HSEsol run on Hf3TiPd2 (110) (P4mm), 9.1 Å film finished: theoretical E_gap = 0.0 eV
r2SCAN meta-GGA run on MnAuO3 (P21/m), (100) surface, 13.3 Å film (remark: not the ground state) finished: work function = 5.6 eV
r2SCAN meta-GGA run on D019 MoCo3 (P63/mmc), Na-for-Co substitution, 1 in 18 (remark: doubtful) finished: ΔE_sub = 3.8 eV
DFT-LDA run on Ag8In3 (100) (C2/m), 9.0 Å film finished: theoretical E_gap = 0.0 eV
MACE-MPA-0+D3(BJ) (machine-learned potential) run on Mo5Se9Te (Cm) finished: lowest zone-centre optic mode frequency (negative when imaginary) = 49.18 cm-1
r2SCAN meta-GGA run on CaPtCuGa2 (I-4m2), neutral Ga-on-Cu antisite defect, 25-atom cell finished: mean outward NN displacement Δr around the defect = 0.096 Å, max. displacement of host atoms = 0.097 Å
GGA-PBEsol run on Ti2WNi (P4/mmm), (110) surface, 6.6 Å film finished: work function = 4.5 eV
r2SCAN+D3(BJ) run on epsilon-indium(II) selenide, Zn-for-Se substitution (site 1 of 2), 1 in 16 finished: unit-cell parameter a = 4.033 Å, c = 16.50 Å, average bond length at the dopant site (3 nearest neighbors) = 2.695 Å, per-atom volume change ΔV/V0 = -1.761 %
r2SCAN meta-GGA run on FeIr2Pd (R3m) (remark: doubtful) finished: lowest zone-centre optic mode frequency (negative when imaginary) = 65.28 cm-1
r2SCAN+D3(BJ)-ATM run on SrGe2 (Pnma), neutral Sr vacancy (11-fold site), 24-atom cell, Ge-rich finished: defect formation energy = 2.6 eV
r2SCAN meta-GGA run on Ta4CuGa (I422), neutral Ta-on-Ga antisite defect, 24-atom cell, from the pure elements finished: defect formation energy = 3.1 eV
DFT-LDA run on URu2Si2 (100) (I4/mmm), 4.1 Å film (remark: not the ground state) finished: work function = 4.8 eV
PET-OMat-S+D3(BJ) (machine-learned potential) run on zinc carbodiimide (ZnCN2) (C2), Zr-for-Zn substitution, 1 in 8 finished: ΔE_sub = -0.6 eV
MACE-MPA-0 (machine-learned potential) run on Ag5Cu3 (Pmm2) finished: K0 = 93 GPa
rev-vdW-DF2 run on Sc2AgGa2 (P4/mbm), neutral interstitial H atom, 30-atom cell, from the pure elements (remark: doubtful: it includes the strain energy of another functional's geometry) finished: defect formation energy = -0.4 eV
GGA-PBEsol run on Ta2NbVN4 (P-6m2) (remark: without LO-TO splitting) finished: highest Γ-point phonon frequency = 634 cm-1
HSE06 hybrid DFT run on TiW2 (001) (I4/mmm), 14.2 Å film finished: electronic density of states near the Fermi level (within about 0.2 eV) = 0.810 states/eV per atom
HSE06 hybrid DFT run on Mg3Hf2 (R-3m) (remark: doubtful: it includes the strain energy of another functional's geometry) finished: E_f = 0.0 eV atom⁻¹
r2SCAN+D3(BJ)-ATM run on Ti4Cu3Ag3 (Amm2) (remark: not the ground state) finished: electronic density of states near the Fermi level (within about 0.4 eV) = 0.669 states/eV per atom, electron spin polarization in an energy window around EF = 4.29 %, largest atomic spin magnetic moment = 0.712 μ_B
GGA-PBEsol run on Ti9VSi6 (P312), neutral vacant Ti site (site 3 of 4), 32-atom cell, from the pure elements finished: defect formation energy = 3.3 eV
MACE-MPA-0 (machine-learned potential) run on BaSrPtO3 (C2/m), (100) surface, 19.4 Å film finished: γ_surf = 0.5 J/m2
DFT-LDA run on InAlSe3, isolated sheet (remark: doubtful) finished: ionization potential (IP) = 6.4 eV
GGA-PBEsol run on LaZr2Ga2 (100) (I4/mmm), 8.5 Å film finished: electronic density of states near the Fermi level (within about 0.2 eV) = 1.437 states/eV per atom
MACE-MPA-0+D3(BJ) (machine-learned potential) run on CuS2C2O6F6 (P-1), isolated sheet, 2 layers finished: energy of cleavage = 0.1 J/m2